PET-OMAD-S (machine-learned potential) predicts that Sn3GaCa4Ba4 in P1 has a ΔEf of -0.43 eV/atom.
PBEsol predicts that TiTaNb2N4 in P4mm has a calculated E_gap of 0.00 eV.
PBEsol gives Y2SiSe in I41/amd a wavenumber of the lowest-lying optical phonon at the Brillouin zone centre (negative if imaginary) of 93.32 cm^-1.
r²SCAN gives Ta7Ni in P4/mmm (remark: without LO-TO splitting) a highest-frequency Γ mode without LO–TO splitting of 196 cm^-1.